GW (G0W0 from LDA) run on PbBr2 (plumbous bromide) (Cmce), (001) in-plane biaxial strain of +0.5% finished: computed smallest direct gap = 3.831 eV; vs experiment: unstrained PbBr2 (Pnma): band gap = 4.23 eV (from exciton spectrum)
DFT (PBEsol) run on K2InBiI6 (Fm-3m) finished: density = 4.120 g/cm³, mean distance to the nearest neighbour = 3.319 Å, lattice constant a = 12.33 Å, mean distance from the In site to its 6 nearest neighbours = 3.116 Å
DFT-LDA run on Sr3SnTi2O9 (P-3m1) finished: formation energy = -3.2 eV per atom
DFT (PBE) run on MnO2 (Pnnm) finished: magnetic moment = 0.0 μB per atom
DFT-LDA run on AlNb3 (Fm-3m) finished: volume = 17 Å³ per atom
vdW-DF-C09 run on MnP-type nickel monogermanide finished: computed band gap = 0.0 eV
PW91 run on HfTiS4 (P-4m2) (remark: doubtful: the gap is so narrow that the bands may be inverted) finished: hole mass (harmonic mean over directions) = 0.280 m_e
DFT (PBE) run on ordered Ta0.5Nb0.5P (Cm) finished: formation energy = -1.0 eV per atom